Simulation summary

When the reaction N(g) → N(surface) on initially clean Mo(110) after adsorption of 7.2 N atoms per nm² (cell area 0.84 nm²) is calculated with RPBE//r2SCAN+rVV10 (remark: r2SCAN+rVV10 missed its lab check), the mean reaction energy between zero coverage and this coverage is -6.37 eV.